1. Al2TeS (space group Fmmm): PBEsol mean atomic volume 23.6 Å³/atom